Computed values

crystal; symmetry; functional; remark; bulk modulus K [GPa]
LaAl2Si2; P-3m1; PET-OMAD-S (machine-learned potential); -; 75
Mg2Pt6B; No. 225; hybrid DFT (HSE06); -; 203
LuSc3N4; No. 123; PET-OMAD-S (machine-learned potential); -; 193
LaPdGaZn; No. 160; DFT (PBEsol); -; 84
ZnBr3; No. 5; HSE12; -; 4
YPt2B2C; I4/mmm; DFT (PBEsol); -; 222
NbSi; No. 63; DFT (r2SCAN); -; 197
Hf3ZnAl2; P4/mmm; DFT (PBEsol); -; 118
NaSeO4; No. 2; HISS; -; 30
MgLaNi2As2; No. 164; DFT (PBEsol); -; 113
Mg2CdZn2O5; No. 160; DFT (PBEsol); -; 123
YLu3Zn2In2; No. 107; SevenNet-l3i5 (machine-learned potential); doubtful: it relaxed to a cell whose proportions differ from the given one's by over 8%; 61
Be2PbS3; P-3m1; DFT (PBEsol); -; 90
Cu2InGaO4; No. 51; DFT (PBEsol); -; 149
Cs2Li4BrCl5; I-42m; DFT (PBEsol); -; 22
Ga3AlPSb3; No. 25; PET-OMAD-S (machine-learned potential); -; 55
K2Tl2SeS3; No. 42; DFT (PBEsol); -; 23
PdAl; No. 166; DFT (PBEsol); -; 171
TiRhPtAu; No. 47; hybrid DFT (HSE06); -; 234
Ca3ZnO4; Pm-3m; DFT (LDA); -; 138
BaPd2Cu3; P6/mmm; PET-OMat-S (machine-learned potential); -; 83
In2Al4N3As3; No. 156; hybrid DFT (HSE06); -; 99
ZrTiAs2; No. 164; PET-OMat-S (machine-learned potential); -; 109
BeSnSb2; No. 122; DFT (r2SCAN); -; 52